| compound | space group | case | theory | remark | result |
|---|---|---|---|---|---|
| AlCV2 | P63/mmc, no. 194 | Ta_Al center | RPBE on r2SCAN geometries | not checked against measurements | solution energy (against bulk Ta and bulk Al) 0.95 eV |
| ZrN | Fm-3m | La on Zr's site, rich limits set by the pure elements or spontaneous vacancies, ignoring other compounds | r2SCAN | not checked against measurements | solution energy (Zr-rich, La from bulk La) 1.63 eV; solution energy (N-rich, La from bulk La) -0.59 eV |
| Si2Ta | P6222, no. 180 | O at a vacancy trap on the Si sublattice, O with 1 neighboring Si, incl. vacancy formation, μ_O from H2O with H2 released, μ_Si from pure Si | r2SCAN | not checked against measurements | solution energy (without zero-point energy) 2.68 eV; solution energy (with zero-point energy) 2.45 eV |
| NbAl3 | I4/mmm | W on Al's site, the lowest of the inequivalent sites, rich limits set by the pure elements or spontaneous vacancies, ignoring other compounds | optB86b-vdW on r2SCAN geometries | not checked against measurements | solution energy (Nb-rich, W from bulk W) 1.72 eV; solution energy (Al-rich, W from bulk W) 2.28 eV |
| TiB2 | P6/mmm | Re on Ti's site | RPBE on r2SCAN geometries | not checked against measurements; may not be converged with the cell's size | solution energy (against bulk Re and bulk Ti) 3.04 eV |
| AlN2Ti | I41/amd, no. 141 | P at a vacancy trap on the N sublattice, P at N vacancy, 3 Al and 3 Ti neighbours, vacancy formation included, P2 gas and elemental N references | PBEsol on rescaled r2SCAN geometries | not checked against measurements | solution energy (without zero-point energy) 4.12 eV; solution energy (with zero-point energy from r2SCAN) 4.19 eV |
| B2Nb | P6/mmm, no. 191 | Cl_i center, preferred site, Cl from HCl with H2 evolution | r2SCAN+rVV10 on rescaled r2SCAN geometries | not checked against measurements; the real crystal is probably full of vacancies, unlike this ideal one; the small cell strains the interstitial, raising its energy | solution energy (without zero-point energy) 12.10 eV; solution energy (with zero-point energy from r2SCAN) 12.13 eV |
| HfB2 | P6/mmm | V on Hf's site, rich limits set by the pure elements or spontaneous vacancies, ignoring other compounds | RPBE on r2SCAN geometries | not checked against measurements; may not be converged with the cell's size | solution energy (Hf-rich, V from bulk V) 1.56 eV; solution energy (B-rich, V from bulk V) -1.37 eV |